Calculated properties

We ran optB88-vdW//rev-vdW-DF2 on CH<sub>3</sub> adsorbed on Mo(110) already carrying 7.1 CO adsorbates per square nanometre (simulation cell of 1.12 nm² in the surface plane) (remark: the same calculation in rev-vdW-DF2 missed its lab check on clean surfaces) and found that its E<sub>ad</sub> (negative = bound) is -2.43 eV and its adsorption energy difference from the bare surface (positive if weaker) is 0.15 eV.
When carbon in an interstitial position in ferroelectric TaLiO<sub>3</sub> (R3c) is calculated with r2SCAN with HSE06 band edges (remark: a lower state may be missing), the ZPL energy for hole capture by the -1 charge state is 4.11 eV, the reorganisation energy λ for hole capture by a centre of charge -1 is 1.15 eV, the average vibrational quantum for hole capture by a center of charge -1 is 89 meV, the lower bound on the HR factor for hole capture at charge -1 is 13.0, the classical activation barrier to radiationless hole capture at a centre of charge -1 is 1.90 eV and the luminescence band width at 300 K for capture of a hole by the defect with charge -1 is 0.78 eV.
When zinc-blende SiC (3C, F-43m) with 3.12% V substitution on the Si sublattice (1.5×10²¹ dopants/cm³) (neutral impurities periodically arranged on sites of -42m symmetry, undoped crystal's r2SCAN cell dimensions, no spin-orbit interaction) is calculated with r2SCAN meta-GGA (remark: not checked against measurements; another form is close in energy, and other methods may prefer it), the band centre of the lowest spin-majority V d band within the conduction band, measured from the valence band maximum is 1.92 eV, the lower edge of the lowest majority-spin V d band in the conduction band relative to the VBM is 1.83 eV, the E<sub>top</sub>(lowest majority-spin V d, CB) − E<sub>VBM</sub> is 1.98 eV, the lowest majority-spin V d-level occupancy in the CB is 0.0 % and the share on V of the lowest majority-spin V d level in the conduction band is 83 %.
When the complex formed by aluminum incorporated on the boron sublattice and the nitrogen vacancy in h-BN (P6<sub>3</sub>/mmc) (at the measured lattice, charge 0, spin 1/2, about C2 symmetry, nucleus: B with 3 N at 1.44 Å, 2.47 Å from the atom with the most spin, mean of 2 alike) is calculated with HSE06 hybrid DFT (remark: in a test radical the isotropic part was over 25% off the all-electron value), the boron-11 hyperfine tensor eigenvalue closest to zero is 12.3 MHz, the ¹¹B principal hyperfine component A<sub>2</sub> (intermediate in magnitude) is 12.7 MHz, the largest-magnitude principal value of A(¹¹B) is 17.7 MHz and the core-polarization correction to the ¹¹B Fermi-contact hyperfine coupling is -1.21 MHz.
When the aqueous Si(OSiH<sub>3</sub>)F<sub>2</sub>-OSiH<sub>3</sub> + H<sub>3</sub>PO<sub>4</sub> reaction (Si–O cleavage, SiO<sub>2</sub> cluster model) (explicit solvation +1 H₂O, etchant 1 mol·L⁻¹, associative alternative to the lowest path located) is calculated with PBE0-D3(BJ)/SMD//B3LYP-D4 (remark: this method missed its lab check), the Gibbs energy of activation at 25 °C taken as the largest increase from the reactants or any preceding minimum is 65.0 kJ/mol.
When CH<sub>3</sub>OH adsorbed on Rh(211) precovered with 1.7 hfac per nm² (1.78 nm² cell, hfac: hexafluoroacetylacetonate) is calculated with optB88-vdW//rev-vdW-DF2 (remark: the same calculation in rev-vdW-DF2 missed its lab check on clean surfaces; the layer has a lower arrangement that the search missed; the search may have missed a lower arrangement of the layer; the clean surface's cell may differ in width), the adsorption energy difference from the bare surface (positive if weaker) is -0.46 eV.
We ran r2SCAN ΔSCF on the O atom (of those within 4 Å) whose 1s level changes most at interstitial H (charge -1) in amorphous multicomponent oxide with In, Ga and Zn cations in a mole ratio of 2:3:1 (remark: not checked against measurements; a learned potential made the glass; some sites aren't minima in HSE06; some sites include a lasting rearrangement of the glass; most sites probably have a lower form) and found that its intersite spread in the chemical shift of the O 1s photoelectron binding energy (1σ, 32 sites) is 0.41 eV.
When the recoil ejection of H from the surface of Si(111), with one H on each top Si atom, then modified (added H: 1.7 per nm²) (kick along the outward normal to the H atom, which has 1 H-Si bond to the surface and is outermost, 1.15 nm² cell at 0 K) is calculated with r2SCAN molecular dynamics (remark: not checked against measurements), the residual outward E<sub>k</sub> of escaped H (est., E<sub>recoil</sub> = 3.591 eV) is 0.08 eV and the residual outward E<sub>k</sub> of escaped H (est., E<sub>recoil</sub> = 5.133 eV) is 1.65 eV.
When an isolated Mo adatom at the A-type step (square microfacet) of Au(111) is calculated with transition-state theory on RPBE with r2SCAN+rVV10's prefactor (remark: the same calculation in r2SCAN+rVV10 missed its lab check on barriers; the adatom is metastable, as it's lower once it enters or rearranges the surface), the k<sub>hop</sub>,down per path (T = 25 °C) is 130000 s⁻¹, the k<sub>hop</sub>,down per path (T = 100 °C) is 3.5e+06 s⁻¹, the k<sub>hop</sub>,down per path (T = 250 °C) is 1.5e+08 s⁻¹ and the k<sub>hop</sub>,down per path (T = 400 °C) is 1.2e+09 s⁻¹.
We ran HISS on a C dangling bond (backed by three C, a C on a Si site of the top layer) with added O near the interface of SiO2 on the polar faces of 4H-SiC (model 4) (1.1 Å from the SiO<sub>2</sub>/4H-SiC(0001) Si-face interface (interface 1), on the 4H-SiC side) (remark: one site in one model; the site was built around H, so may be tight; a lower structure may be missing; the defect moves or rebonds away from this site; its depth differs with its charge; not checked against measurements) and found that its energy gain on capture of a free O atom (positive if bound) without change of the charge state -1 is 6.11 eV and its energy gain on capture of a neutral O atom from vacuum (Fermi level at the 4H-SiC conduction-band minimum, positive if exothermic) is 5.83 eV.
When the reaction Ti(CH3NCH2)(N(CH3)2)* → Ti(N(CH3)2)* + CH3NCH2* on Si/Ti-terminated Ti5Si3(0001) is calculated with optB88-vdW//rev-vdW-DF2 (remark: the same calculation in rev-vdW-DF2 missed its lab check; the program warned about an electronic state), the forward activation barrier from the adsorbed reactant is 0.79 eV.
When beryllium incorporated on the indium sublattice in bixbyite In<sub>2</sub>O<sub>3</sub> (charge -1, C1 symmetry, local vibrational mode: the 2nd highest of 3 found about its light atoms) is calculated with r2SCAN meta-GGA (remark: its lab check passed, but had no case like this), the vibrational frequency in the harmonic approximation is 726 cm^-1 and the harmonic LVM frequency with one ¹⁶O located 1.62 Å from the defect Be replaced by ¹⁸O is 719 cm^-1.
We ran r2SCAN meta-GGA on a Zn atom (bonded to 4 O; 2.80 Å from the defect) at an O vacancy holding one H (charge -1; as H on metal; the missing O was bonded to 2 In and 2 Zn; nearest metals Zn at 2.1 Å, In at 2.2 Å, In at 2.3 Å, Zn at 2.8 Å and Zn at 3.0 Å) in amorphous In-Zn oxide (In:Zn = 1:3) (remark: such values missed their lab check; a learned potential made the glass; it may ionize in a larger cell; metals trap two of the electrons, and in HSE06 such forms are almost never as stable as charge +1) and found that its C_Q(⁶⁷Zn) is -24.2 MHz and its asymmetry parameter η of the electric field gradient tensor is 0.37.
We ran ωB97M-V/SMD//B3LYP-D4 with 12 explicit outer waters on Pd(C<sub>3</sub>H<sub>4</sub>N<sub>2</sub>)<sub>2</sub>(H<sub>2</sub>O)<sub>2</sub>²⁺ (aq) (square planar, singlet, ligand bound by 2 ring N, protonated at ring N ×2; ligand, in any protonation state: pyrazole) and found that its summed IAO partial charge of the outer waters is 0.46 e.
We ran transition-state theory on RPBE//r2SCAN+rVV10 on the etch step (*Ge)2(*GeH)Ge(SH) + HF(g) → (*Ge)2GeF(SH) + *GeH2 (HF breaking the Ge-Ge dimer bond) on Ge(100)-(2×1), with one SH and one H on each dimer, and every SH on the same side of the row (at a site where one Ge atom starts bonded to S at 2.26, Ge at 2.45, Ge at 2.46, Ge at 2.50 Å, 1.28 nm² cell) (remark: r2SCAN+rVV10 missed its lab check on barriers) and found that its log10 of the reaction rate per free site (s⁻¹) from the gas at 1 Torr and 25 °C is -20.7, its log10 of the reaction rate per free site (s⁻¹) from the gas at 1 Torr and 250 °C is -10.5, its log10 of the reaction rate per free site (s⁻¹) from the gas at 1 Torr and 600 °C is -4.9 and its log10 k<sub>ads</sub>→TS (s⁻¹) at 25 °C, adsorbed state as reactant is -13.6.
We ran HSE06 hybrid DFT on the complex formed by calcium incorporated on the gallium sublattice and the oxygen vacancy in β-Ga<sub>2</sub>O<sub>3</sub> (C2/m) (charge +3, spin 1, on the Ga site with 4 O at a mean 1.84 Å and the O site with 3 Ga at a mean 1.91 Å, about C1 symmetry, nucleus: Ga with 4 O at 1.82 to 1.86 Å, 3.38 Å from the atom with the most spin) (remark: the sign means little, as η is near 1) and found that its ⁶⁹Ga nuclear quadrupole coupling eQV_zz/h is 17.4 MHz and its η<sub>Q</sub> is 0.96.
When boron in an interstitial position in tetragonal Ti<sub>2</sub>N (P4<sub>2</sub>/mnm) (competing low-energy geometry, B_N plus the kicked-out N in an off-lattice position, B coordination: 6 Ti + 1 N, d(B–nearest ideal N site) = 0.18 Å) is calculated with r2SCAN meta-GGA (remark: not checked against measurements), the ΔE without ZPE vs. the lowest-energy r2SCAN site (B next to 6 Ti and 2 N) is 0.07 eV.
When the adsorbed product of the step NH3 → NH2* + H* (NH3 dissociates at a bond to H) on clean (110) surface of InAs (0.64 nm⁻² coverage) is calculated with r2SCAN on r2SCAN+rVV10 geometries (remark: the product may have lower forms), the E<sub>vac</sub>(with adsorbate) − E<sub>vac</sub>(without adsorbate) is 0.11 eV.
When Cu(acac)2* -> Cu(acac)* + acac* on θ-CuAl<sub>2</sub>(001) (Al-terminated), CH<sub>3</sub> precoverage 3.8 per nm² (1.83 nm² cell, acac: acetylacetonate) is calculated with r2SCAN+rVV10//rev-vdW-DF2 (remark: the same calculation in rev-vdW-DF2 missed its lab check on clean surfaces' barriers; the surface itself rearranges; the search may have missed a lower arrangement of the layer; the clean surface's value is doubtful), the transition-state destabilisation relative to the clean surface, both energies referenced to the gas (positive = less stable) is -0.21 eV.
When a Zn atom (bonded to 4 O at 1.93 to 2.11 Å) in amorphous multicomponent oxide with In, Ga and Zn cations in a mole ratio of 5:1:6 (pristine, quenched model 6) is calculated with r2SCAN meta-GGA (remark: such values missed their lab check; a learned potential made the glass), the C_Q(⁶⁷Zn) is 29.4 MHz and the asymmetry parameter η of the electric field gradient tensor is 0.36.
We ran r2SCAN+rVV10 on initially bare Ru(10-10), after adsorbing 4.4 Cl per nm² (0.92 nm² cell) (remark: its electronic state is in doubt; r2SCAN+rVV10's magnetism here may be an artefact; this method missed its lab check on level shifts) and found that its work function is 5.47 eV and its work function change upon surface modification is 0.61 eV.
We ran r2SCAN meta-GGA on an H atom (neighbours Ga at 1.60 Å (which has 3 O), Zn at 1.75 Å (3 O); nearest O at 2.67 and 2.68 Å) at interstitial H (charge -1; as H on metal; nearest metals Ga at 1.6 Å, Zn at 1.7 Å, Zn at 2.7 Å, Ga at 2.7 Å and Ga at 3.2 Å) in a-Ga-Zn-O (cation ratio Ga:Zn = 1:1) (remark: such values missed their lab check, which had only other elements; a learned potential made the glass; usually not the lowest form at this charge; includes a lasting rearrangement of the glass) and found that its nuclear quadrupole coupling constant C_Q of ²H is 0.093 MHz and its asymmetry parameter η of the electric field gradient tensor is 0.12.
When the aqueous Si(OH)F<sub>2</sub>-OSiH<sub>3</sub> + HF reaction (Si–O cleavage, SiO<sub>2</sub> cluster model) (1 extra explicit H2O, etchant concentration 1 mol/L, stepwise via adduct) is calculated with r2SCAN-D4/SMD//B3LYP-D4 (remark: this method missed its lab check), the free energy of the pre-reaction complex with respect to the isolated reactants at 25 °C is 16.4 kJ/mol, the ΔG<sub>TS1</sub> referenced to the separate reactants (Si–F bond making and H transfer, T = 25 °C) is 33.5 kJ/mol, the free energy of intermediate 1 (adduct) at 25 °C with respect to the separated reactants is 32.3 kJ/mol, the Gibbs free energy of the second transition state (H transfer) relative to the separated reactants at 25 °C is 37.7 kJ/mol, the ΔG(separated reactants → adduct Int2) at 25 °C is 7.6 kJ/mol and the Gibbs free energy change at 25 °C from the separated reactants to the third transition state (2 H transfers) is 41.5 kJ/mol.
We ran r2SCAN meta-GGA on C on Si's site next to Ti on Si's site in β-Si3N4 (P63/m) (net spin 0 μB at charge -2 and 1 μB at charge -3, in a metastable form at charge -3) (remark: the spin is unsure; such values missed their lab check) and found that its luminescence band width at 0 K for capture of a hole by the defect with charge -3 is 0.52 eV.
We ran r2SCAN meta-GGA on an In atom (neighbours O at 2.12, 2.15 and 2.17 Å; H at 1.78 Å; nearest metal Ga at 3.34 Å; 1.78 Å from the defect) at an O vacancy with one H 2.6 Å away (charge 0; as H on metal; the missing O was bonded to 4 In; the metals nearest to the vacant site are In at 2.1 Å, In at 2.2 Å, In at 2.6 Å, In at 2.7 Å and Ga at 3.6 Å) in amorphous InGaZnO4 of low density (5.53 g/cm³) (remark: a learned potential made the glass; this form is never the stable one in HSE06) and found that its integrated s spin density within the atom's PAW sphere is 0.022 electrons, its n<sub>p</sub>↑ − n<sub>p</sub>↓ within the atomic PAW sphere is 0.061 electrons and its n<sub>d</sub>↑ − n<sub>d</sub>↓ in the atom's PAW sphere is 0.008 electrons.
When the band of the antisymmetric deformation of CH3 bonded to N (mixed with the umbrella of CH3 bonded to N; 4 modes per cell) at the reacting site after the step SiMe3(NMe2) → SiMe3* + NMe2* on O-covered W(110) (2×1, 0.5 ML, threefold hollows) (lateral cell size 1.1 nm²) is calculated with rev-vdW-DF2 (remark: not checked against measurements; the product may have lower forms), the out-of-plane IR intensity per cell is 0.5 km/mol.
When C<sub>2</sub>H<sub>5</sub> adsorbed on Ir(111) already carrying 7.8 Cl adatoms per square nanometre (simulation cell of 1.03 nm² in the surface plane) is calculated with rev-vdW-DF2 (remark: the layer rearranges into a higher form than its reference, and a lower one may exist; the search may have missed a lower arrangement of the layer), the total net Bader charge summed over the adsorbate atoms is 0.02 e, the ΔWF on adsorption is -0.28 eV and the highest harmonic wavenumber of the adsorbate is 3061 cm^-1.
When gaseous P(OMe)3 (name: trimethoxyphosphine) is calculated with G0W0@ωB97X-D3(BJ)//ωB97X-D3(BJ) (remark: not checked against measurements), the binding energy of occupied level 15, counted from the highest, with levels of like energy grouped is 22.6 eV, the binding energy of occupied level 16, counted from the highest, with levels of like energy grouped is 23.4 eV, the binding energy of occupied level 17, counted from the highest, with levels of like energy grouped is 31.3 eV and the binding energy of occupied level 18, counted from the highest, with levels of like energy grouped is 32.7 eV.
We ran LAK on r2SCAN geometries on V-substituted ZnO (P63mc, Zn-site dopant fraction 2.78%, dopant concentration 1.2×10²¹ cm⁻³) (neutral dopants on a regular lattice, r2SCAN cell of the dopant-free crystal, SOC off) (remark: not checked against measurements) and found that its total magnetic moment per dopant is 2.03 μB, its on-site magnetic moment of vanadium is 1.84 μB and its contribution of V's neighbours to the magnetic moment is 0.03 μB.
When gaseous HfCl(NH2)2 (name: diamidochlorohafnium) is calculated with binary-encounter-Bethe (BEB) theory on G0W0 levels//ωB97X-D3(BJ) (remark: not checked against measurements), the peak electron-impact total ionization cross section (TICS) is 14.5 Å² and the electron impact energy at maximum σ<sub>ion</sub> is 68 eV.
We ran LC-ωPBE-D3(BJ)/SMD//B3LYP-D4 with no outer waters on the aqueous conversion of [Cd(C2H3O2)(OH)(H2O)3] (distorted trigonal bipyramidal, singlet, ligand bound by 1 carboxyl O) to [Cd(C2H3O2)(OH)(H2O)2] (trigonal bipyramidal, singlet, ligand bound by 2 carboxyl O) (balanced by liquid water; ligand, in any protonation state: acetate) (remark: not checked against measurements) and found that its ΔG° at 25 °C is -8.7 kJ/mol.
When the band of the Hf-Cl stretch of Cl bonded to Hf (one mode per cell) at the reacting site after the step Zr-O-H* + HfCl4 → Zr-O-HfCl3* + HCl (earlier: ZrCl4 binds at O-H and loses Cl as HCl, then H2O replaces the grafted group's Cl with OH, releasing HCl (three times)) on α-cristobalite SiO<sub>2</sub>(101) slab bearing 4.9 single silanols (≡Si-OH) per square nanometer of surface (lateral cell size 1.6 nm²) is calculated with r2SCAN+rVV10 (remark: such values missed their lab check in r2SCAN+rVV10; the product may have lower forms; less sure, as it couples to atoms that were held), the vibrational frequency in the harmonic approximation is 327 cm^-1 and the harmonic wavenumber after deuteration (H → D) is 321 cm^-1.